the Langmuir–Hinshelwood step Al(CH3)3Cl* + MoO2Cl* → Al(CH3)2Cl* + MoO2(CH3)Cl* on Mo(111) was studied in optB88-vdW//rev-vdW-DF2 (remark: this method puts whole depositions too far uphill), where its energy change of the surface reaction, each species adsorbed on its own equals -1.00 eV.

Within r2SCAN, Al at a Σ = 13 (431)[-111] symmetric tilt GB in face-centred cubic Cu (solute coverage of one atom per 0.98 nm²) (remark: this method missed its lab check) is found to have a lowest segregation energy, referenced to a substitutional site in bulk Cu (negative values favour segregation) of -0.17 eV.